Simulation summary

Measurements on NdFeO3 (Pnma) find an optical gap of 2.06 eV (orthorhombic).
Q: What does vdW-DF3-opt2 give for orthorhombic NdFeO3 (remark: 4f levels left out)?
A: The calculated smallest valence-to-conduction band separation at the same k-point is 0.52 eV.

Task: estimate the r²SCAN+D3 result for chromium bromide (CrBr3) [No. 148] (remark: D3 may have made this false; with HSE06's ε∞).
Answer: maximum phonon frequency at Γ with the non-analytical term correction 314 cm⁻¹